We ran r²SCAN with half a core hole on an O atom (neighbours In at 2.09 Å (which has 4 O), In at 2.12 Å (5 O), Zn at 2.17 Å (4 O), In at 2.18 Å (5 O); 2.32 Å from the defect) at an O vacancy (charge +2; the missing O was bonded to 2 In, 1 Ga and 1 Zn; nearest metals Ga at 2.1 Å, Zn at 2.4 Å, In at 2.4 Å, In at 2.7 Å and Ga at 3.0 Å) in a-InGaZnO (In:Ga:Zn = 2:1:2) (broadening of 1 eV, energy axis shifted so the ZnO peak matches experiment) (remark: such values missed their lab check; a learned potential made the glass; includes a lasting rearrangement of the glass) and found that its O K-edge absorption onset at a cross section of 0.25 Mb is 531.56 eV, its centroid energy of the O K-edge absorption spectrum between 528 and 548 eV is 538.38 eV, its energy position of peak 1 of 4 in the O K-edge X-ray absorption near-edge structure is 533.5 eV, its photon energy of O K-edge absorption peak 2 of 4 is 535.0 eV, its O K-edge photoabsorption peak location (no. 3 of 4) is 538.9 eV and its energy of the 4th of 4 peaks in the oxygen K-edge X-ray absorption spectrum is 542.4 eV.
When the O atom (of those within 4 Å) whose 1s level changes most at an O vacancy (charge 0) in a-InGaZnO4 (low density, 5.24 g/cc) is calculated with r²SCAN with a full core hole (remark: such values missed their lab check; a learned potential made the glass; some sites aren't minima in HSE06; some sites include a lasting rearrangement of the glass), the mean O K-edge absorption onset over 33 sites (cross-section threshold 0.25 Mb, 1 eV broadening, calibrated to the measured ZnO peak) is 531.81 eV, the lowest O K-edge XAS onset energy among 33 sites (at a cross section of 0.25 Mb, broadened by 1 eV, aligned to the experimental ZnO peak) is 530.51 eV, the photon energy at which the O K-edge absorption cross-section rises to 0.25 Mb (highest of 33 sites, 1 eV broadening, calibrated on the experimental ZnO peak) is 532.57 eV, the 1σ spread in the O K-edge onset energy across 33 sites is 0.52 eV, the mean E_onset at the O K edge (4 sites bonded to 1 Ga + 2 Zn, threshold 0.25 Mb, broadening 1 eV, calibrated to expt. ZnO peak) is 532.09 eV and the mean E_onset at the O K edge (3 sites bonded to 1 Ga + 3 Zn, threshold 0.25 Mb, broadening 1 eV, calibrated to expt. ZnO peak) is 532.34 eV.
When the mean spectrum of 8 random O atoms in amorphous oxide of In and Ga in the atomic ratio 1:1 (quenched sample no. 6, free of defects, convolved with a 1 eV broadening function, energies calibrated on the observed peak of ZnO) is calculated with r²SCAN with half a core hole (remark: such values missed their lab check; a learned potential made the glass), the O K-edge absorption onset at a cross section of 0.25 Mb is 531.93 eV, the centroid energy of the O K-edge absorption spectrum between 528 and 548 eV is 538.76 eV and the E_peak of the O K-edge absorption (single peak) is 538.5 eV.
We ran r²SCAN with a full core hole on an O atom (neighbours Ga at 1.81 Å (which has 4 O), Ga at 1.91 Å (5 O), Zn at 1.99 Å (4 O)) in amorphous oxide of Ga and Zn in the atomic ratio 2:1 (quenched sample no. 4, free of defects, convolved with a 1 eV broadening function, energies calibrated on the observed peak of ZnO) (remark: such values missed their lab check; a learned potential made the glass) and found that its O K-edge absorption onset at a cross section of 0.25 Mb is 532.52 eV, its centroid energy of the O K-edge absorption spectrum between 528 and 548 eV is 538.91 eV, its energy position of peak 1 of 4 in the O K-edge X-ray absorption near-edge structure is 534.4 eV, its photon energy of O K-edge absorption peak 2 of 4 is 535.8 eV, its O K-edge photoabsorption peak location (no. 3 of 4) is 538.1 eV and its energy of the 4th of 4 peaks in the oxygen K-edge X-ray absorption spectrum is 543.7 eV.
We ran LAK with a full core hole on r²SCAN geometries on an O atom (neighbours Ga at 1.83 Å (which has 4 O), Ga at 1.92 Å (4 O), Ga at 2.15 Å (5 O)) in a-InGaZnO (In:Ga:Zn = 1:4:1) (quenched sample no. 2, free of defects, convolved with a 1 eV broadening function, energies calibrated on the observed peak of ZnO) (remark: such values missed their lab check; a learned potential made the glass) and found that its O K-edge absorption onset at a cross section of 0.25 Mb is 532.41 eV, its centroid energy of the O K-edge absorption spectrum between 528 and 548 eV is 538.47 eV, its energy position of peak 1 of 2 in the O K-edge X-ray absorption near-edge structure is 536.0 eV and its photon energy of O K-edge absorption peak 2 of 2 is 539.8 eV.
When an O atom (neighbours Ga at 1.80 Å (which has 4 O), Ga at 1.87 Å (5 O), Ga at 1.88 Å (5 O)) in amorphous Ga-Zn oxide (Ga:Zn = 1:1) (defect-free, quenched sample 2, 1 eV broadening, energy scale calibrated to ZnO's measured peak) is calculated with LAK with a full core hole on r²SCAN geometries (remark: such values missed their lab check; a learned potential made the glass), the O K-edge absorption onset at a cross section of 0.25 Mb is 533.02 eV, the centroid energy of the O K-edge absorption spectrum between 528 and 548 eV is 539.46 eV, the energy position of peak 1 of 3 in the O K-edge X-ray absorption near-edge structure is 534.7 eV, the photon energy of O K-edge absorption peak 2 of 3 is 539.3 eV and the O K-edge photoabsorption peak location (no. 3 of 3) is 542.2 eV.
We ran LAK with a full core hole on r²SCAN geometries on an O atom (neighbours Ga at 1.81 Å (which has 4 O), Ga at 1.83 Å (4 O), Zn at 2.08 Å (5 O); 2.68 Å from the defect) at an O vacancy (charge 0; the missing O was bonded to 3 Ga; nearest metals Ga at 1.6 Å, Ga at 1.7 Å, Ga at 2.3 Å, Ga at 3.2 Å and Ga at 3.3 Å) in amorphous oxide of Ga and Zn in the atomic ratio 5:1 (broadening of 1 eV, energy axis shifted so the ZnO peak matches experiment) (remark: such values missed their lab check; a learned potential made the glass; includes a lasting rearrangement of the glass) and found that its O K-edge absorption onset at a cross section of 0.25 Mb is 531.95 eV, its centroid energy of the O K-edge absorption spectrum between 528 and 548 eV is 539.14 eV, its energy position of peak 1 of 4 in the O K-edge X-ray absorption near-edge structure is 534.5 eV, its photon energy of O K-edge absorption peak 2 of 4 is 538.0 eV, its O K-edge photoabsorption peak location (no. 3 of 4) is 540.0 eV and its energy of the 4th of 4 peaks in the oxygen K-edge X-ray absorption spectrum is 547.1 eV.
When the mean spectrum of 8 random O atoms in amorphous In-Ga-Zn oxide (In:Ga:Zn = 2:3:1) (defect-free, quenched sample 8, 1 eV broadening, energy scale calibrated to ZnO's measured peak) is calculated with r²SCAN with half a core hole (remark: such values missed their lab check; a learned potential made the glass), the O K-edge absorption onset at a cross section of 0.25 Mb is 532.45 eV, the centroid energy of the O K-edge absorption spectrum between 528 and 548 eV is 539.01 eV, the energy position of peak 1 of 2 in the O K-edge X-ray absorption near-edge structure is 535.8 eV and the photon energy of O K-edge absorption peak 2 of 2 is 537.9 eV.
When an O atom (neighbours Ga at 1.88 Å (which has 4 O), Zn at 1.98 Å (4 O), Zn at 2.00 Å (4 O), Zn at 2.04 Å (4 O)) in amorphous oxide of Ga and Zn in the atomic ratio 1:2 (quenched sample no. 6, free of defects, convolved with a 1 eV broadening function, energies calibrated on the observed peak of ZnO) is calculated with r²SCAN with a full core hole (remark: such values missed their lab check; a learned potential made the glass), the O K-edge absorption onset at a cross section of 0.25 Mb is 533.05 eV, the centroid energy of the O K-edge absorption spectrum between 528 and 548 eV is 538.51 eV, the energy position of peak 1 of 3 in the O K-edge X-ray absorption near-edge structure is 535.0 eV, the photon energy of O K-edge absorption peak 2 of 3 is 536.8 eV and the O K-edge photoabsorption peak location (no. 3 of 3) is 546.7 eV.
When an O atom (neighbours Ga at 1.84 Å (which has 4 O), Zn at 1.89 Å (5 O), In at 2.00 Å (5 O)) in a-InGaZnO (In:Ga:Zn = 3:2:1) (quenched sample no. 1, free of defects, convolved with a 1 eV broadening function, energies calibrated on the observed peak of ZnO) is calculated with r²SCAN with half a core hole (remark: such values missed their lab check; a learned potential made the glass), the O K-edge absorption onset at a cross section of 0.25 Mb is 532.25 eV, the centroid energy of the O K-edge absorption spectrum between 528 and 548 eV is 539.10 eV, the energy position of peak 1 of 3 in the O K-edge X-ray absorption near-edge structure is 537.9 eV, the photon energy of O K-edge absorption peak 2 of 3 is 542.0 eV and the O K-edge photoabsorption peak location (no. 3 of 3) is 544.0 eV.
When an O atom (neighbours Zn at 1.82 Å (which has 3 O), Zn at 1.98 Å (4 O), Zn at 2.03 Å (4 O), Zn at 2.03 Å (4 O); 3.03 Å from the defect) at an O vacancy (charge +2; the missing O was bonded to 5 Zn; nearest metals Zn at 2.3 Å, Zn at 2.3 Å, Zn at 2.4 Å, Zn at 2.6 Å and Zn at 2.7 Å) in amorphous Ga-Zn oxide (Ga:Zn = 1:5) (1 eV broadening, energy scale calibrated to ZnO's measured peak) is calculated with r²SCAN with half a core hole (remark: such values missed their lab check; a learned potential made the glass; includes a lasting rearrangement of the glass), the O K-edge absorption onset at a cross section of 0.25 Mb is 532.00 eV, the centroid energy of the O K-edge absorption spectrum between 528 and 548 eV is 539.12 eV, the energy position of peak 1 of 4 in the O K-edge X-ray absorption near-edge structure is 534.3 eV, the photon energy of O K-edge absorption peak 2 of 4 is 537.5 eV, the O K-edge photoabsorption peak location (no. 3 of 4) is 543.6 eV and the energy of the 4th of 4 peaks in the oxygen K-edge X-ray absorption spectrum is 546.0 eV.
When an O atom (of a hydroxyl; neighbours Zn at 1.95 Å (which has 4 O), Zn at 2.07 Å (4 O), Zn at 2.17 Å (4 O); H at 1.011 Å; 1.01 Å from the defect) at interstitial H (charge +1; as a hydroxyl; nearest metals Zn at 2.3 Å, Zn at 2.4 Å, Zn at 2.8 Å, Zn at 2.8 Å and Zn at 2.8 Å) in amorphous oxide of In and Zn in the atomic ratio 1:5 (broadening of 1 eV, energy axis shifted so the ZnO peak matches experiment) is calculated with r²SCAN with half a core hole (remark: such values missed their lab check; a learned potential made the glass), the O K-edge absorption onset at a cross section of 0.25 Mb is 533.32 eV, the centroid energy of the O K-edge absorption spectrum between 528 and 548 eV is 540.15 eV, the energy position of peak 1 of 2 in the O K-edge X-ray absorption near-edge structure is 535.5 eV and the photon energy of O K-edge absorption peak 2 of 2 is 540.2 eV.